Simulation summary

r2SCAN+rVV10 run on NH2/H-terminated GaN(10-10) (NH2 on every top Ga, H on every top N) with 4.1 HF nm⁻² adsorbed, in-plane supercell area: 0.99 nm2 (remark: from a provisional projection) finished: ⟨ICOHP⟩ of intact Ga–N back bonds, before modification, surface Ga sites taking up 2 added F = -5.46 eV, average Ga-N back-bond ICOHP after surface modification (unbroken bonds, surface Ga with 2 added F) = -5.14 eV
r2SCAN+rVV10 run on initially clean ZrN(100) after adsorption of 1.2 I atoms per nm², in-plane supercell area: 0.84 nm2 (remark: from a provisional projection) finished: ⟨ICOHP⟩ of intact Zr–N back bonds, before modification, surface Zr sites taking up 1 added I = -3.69 eV, average Zr-N back-bond ICOHP after surface modification (unbroken bonds, surface Zr with 1 added I) = -3.38 eV